Crystal & Symmetry & Theory & Result \\
\hline
BaIn3Sn & Cmcm & DFT-r2SCAN & electrons per atom (filled shells, Ba 5p) 6.0; band centre from the Fermi level (filled shells, Ba 5p) -14.70 eV; electrons per atom (filled shells, In 5s) 1.2; band centre from the Fermi level (filled shells, In 5s) -5.65 eV; electrons per atom (filled shells, In 5p) 2.2; band centre from the Fermi level (filled shells, In 5p) -3.20 eV \\
BaHfRuO$_6$ & #149 & DFT-r2SCAN & electrons per atom (filled shells, O 2p) 4.9; band centre from the valence band top (filled shells, O 2p) -2.79 eV \\